First-principles data

compound & symmetry & case & theory & remark & result \\
\hline
HfTiRh6 & P4/mmm & -2.4% biaxial strain in the (001) plane & r2SCAN & - & (001) out-of-plane strain 2.536 % \\
AgSeO3 & P2_1/m, #11 & at the lattice parameters of AgTeO3 & B1WC & - & computed bandgap 1.50 eV \\
SrMnPb & P4/nmm & - & PBEsol & not the ground state & bulk modulus K 38 GPa \\
coesite (silicon(IV) oxide) & C2/c, #15 & (010) in-plane biaxial strain of +1.6% & Vashishta (force field) & - & strain energy 1.773 meV atom⁻¹; average in-plane stress (tensile positive) 1.476 GPa \\